adsorbate-free TiN(100) paired with non-crystalline SiO2 bearing 4.1 OH per square nanometre, initial uptake of MoCl5 after the inhibitor methanethiol (100 Pa; a layer with a one-molecule gap in each cell wherever it stays), precursor at 10 Pa
functional: transition-state theory on optB88-vdW//r²SCAN+rVV10 (no better than guessing on published processes)
remark: r2SCAN+rVV10 missed its lab check on sticking probabilities; first steps on ideal surfaces, not a film's selectivity; one patch of a glass that a learned potential made; the slab has a lower form; this approach missed its lab check on selectivity; uptake on SiO2 may be too low; uptake on TiN(100) is rough
log10 of the uptake rate ratio, TiN(100) versus SiO2, 250 °C: -0.1